Relaxed structures from a DFT study of the reaction Si2H6* → 2 SiH3* on Si-terminated NbSi2(10-12) precovered with 5.2 I per nm²

They can include metastable forms and reference structures, such as a clean host or a free molecule. Learned potentials proposed many of the starting structures, and made any amorphous part.

A slab (I8Nb27Si60), relaxed in rev-vdW-DF2 with the first 45 atoms held:
95
Lattice="14.3393 0 0 -4.658 10.7008 0 0 0 25" pbc="T T F"
Si 10.837 1.617 6
Si 6.56 2.243 6.037
Si -0.275 5.184 6
Si 9.787 5.81 6.037
Si 2.952 8.751 6
Si -1.325 9.377 6.037
Si 13.782 0.504 6.487
Si 2.67 4.071 6.487
Si 5.897 7.638 6.487
Nb 8.364 0.541 6.881
Si 4.105 1.081 6.863
Nb 11.592 4.108 6.881
Si 7.332 4.648 6.863
Nb 0.479 7.674 6.881
Si 10.559 8.215 6.863
Nb 0.284 2.986 7.313
Nb 3.511 6.553 7.313
Nb 6.738 10.12 7.313
Nb 1.702 0.082 7.744
Nb 4.929 3.648 7.744
Nb 8.156 7.215 7.744
Si 9.119 3.031 7.763
Si -1.993 6.598 7.763
Si 1.234 10.165 7.763
Si 12.238 1.901 8.138
Si 1.126 5.468 8.138
Si 4.353 9.035 8.138
Si 6.803 2.023 8.588
Si 2.526 2.649 8.626
Si 10.03 5.59 8.588
Si 5.753 6.216 8.626
Si -1.082 9.157 8.588
Si 8.981 9.783 8.626
Si 9.748 0.911 9.076
Si -1.364 4.478 9.076
Si 1.863 8.045 9.076
Nb 4.331 0.947 9.47
Si 0.071 1.487 9.451
Nb 7.558 4.514 9.47
Si 3.298 5.054 9.451
Nb 10.785 8.081 9.47
Si 6.525 8.621 9.451
Nb 10.589 3.393 9.901
Nb -0.523 6.96 9.901
Nb 2.704 10.526 9.901
Nb 12.004 0.502 10.296
Si 5.1 3.448 10.32
Nb 0.897 4.076 10.287
Si 8.323 7.012 10.311
Nb 4.123 7.641 10.292
Si -2.801 10.561 10.314
Si 8.234 2.289 10.73
Si 11.451 5.882 10.695
Si 0.342 9.416 10.713
Si 2.68 2.416 11.238
Si 12.846 3.059 11.152
Si 1.728 6.658 11.158
Si 9.175 9.575 11.245
Si 4.941 10.206 11.183
Si 5.933 6.006 11.26
Si 5.754 1.355 11.714
Si 8.977 4.907 11.736
Si -2.145 8.486 11.695
Nb 0.297 1.366 12.028
Nb 3.511 4.973 11.989
Nb 6.759 8.536 11.994
Si 10.487 1.873 12.202
Si -0.642 5.422 12.204
Si 2.598 8.99 12.208
Nb 3.367 0.215 12.383
Nb 6.597 3.805 12.426
Nb 9.848 7.352 12.375
Nb 11.258 4.427 12.845
Si 12.29 0.343 12.918
Si 1.147 3.849 12.89
Si 4.394 7.447 12.918
Nb 0.105 7.978 12.896
Nb 8.004 0.845 12.961
Si 4.24 2.773 13.072
Si 7.475 6.355 13.139
Si -3.703 9.754 13.205
Si 8.921 3.193 13.507
Si -2.195 6.831 13.528
Si 1.043 10.312 13.545
Si -1.157 2.856 13.725
Si 1.859 6.154 13.706
Si 5.391 9.983 13.752
I 3.398 1.484 15.1
I 6.39 5.061 15.11
I 10.184 4.087 15.548
I 0.511 8.8 15.688
I 7.635 1.057 15.78
I -0.657 2.181 16.123
I 2.348 5.469 16.105
I 6.011 9.262 16.098
